Ca5PdAu2 [Pbam] by r²SCAN -> mean Bader basin volume (Ca) 16.2 Å³, mean Bader basin volume (Pd) 47.1 Å³, mean Bader basin volume (Au) 46.6 Å³
NaIrCl₄ [C2/m] by r2SCAN+rVV10 -> mean Bader basin volume (Na) 9.1 Å³, mean Bader basin volume (Ir) 15.3 Å³, mean Bader basin volume (Cl) 27.0 Å³
Cu5ZnSi [Cmcm] by r²SCAN -> mean Bader basin volume (Cu) 12.2 Å³, mean Bader basin volume (Zn) 12.3 Å³, mean Bader basin volume (Si) 13.3 Å³
La₈NSe₄S₃ [R-3m] by r2SCAN+rVV10 -> mean Bader basin volume (La) 22.8 Å³, mean Bader basin volume (N) 18.5 Å³, mean Bader basin volume (Se) 32.5 Å³, mean Bader basin volume (S) 27.4 Å³